Crystal  System  Theory  Remark  Result
V_N carrying 2 extra H atoms near the Al2O3/Al0.25Ga0.75N(0001) heterointerface  in the Al0.25Ga0.75N, 1.5 Å away from interface 1 with Al2O3, gallium face (0001)  r²SCAN  one site in one model; the same calculation in HSE06 missed its lab check  transition level above valence band of Al0.25Ga0.75N (+1/-1) 2.44 eV
Ga vacancy near the interface of SiO2 on the polar faces of Al0.25Ga0.75N  1.2 Å inside Al0.25Ga0.75N from its N-polar (000-1) interface with SiO2 (interface 2), bonded to 4 N  HSE06  one site in one model; includes a wider rearrangement of the stack; not converged with the cell's size; this method missed its lab check  transition level above valence band of Al0.25Ga0.75N (+2/+1) 1.86 eV; transition level below conduction band of Al0.25Ga0.75N (+2/+1) 1.86 eV; transition level above valence band of amorphous SiO2 (+2/+1) 2.75 eV; transition level below conduction band of amorphous SiO2 (+2/+1) 4.72 eV
•N≡Al2Ga dangling bond with an added F, near the interface of Si3N4 on polar-face Al0.25Ga0.75N  in the Al0.25Ga0.75N, 1.0 Å away from interface 2 with Si3N4, nitrogen face (000-1)  HISS  one site in one model; a lower structure may be missing; the passivant doesn't stay bonded at the defect; the defect moves or rebonds away from this site; a nearby site is lower; a lower state of another sort isn't counted; its depth differs with its charge; the same calculation in HSE06 missed its lab check  transition level above valence band of Al0.25Ga0.75N (0/-1) 1.65 eV